At the Boltzmann equation in r²SCAN level, Ca2PbGe2SiO9 in P-1 (temperature: 300) shows an orientation-averaged phonon thermal conductivity at 300 K from r²SCAN Boltzmann transport calculations of 1.65 W/(m K), a lattice contribution to the thermal conductivity along the least conducting axis at 300 K, calculated by solving the BTE with the r²SCAN functional of 1.39 W/(m K), a κ_L,max/κ_L,min at 300 K (r2SCAN, BTE) of 1.50, a mode-averaged phonon linewidth normalized by frequency at 300 K with the r2SCAN meta-GGA of 2.7 % and a r2SCAN BTE coherent share of κ_lat at 300 K of 23.42 %.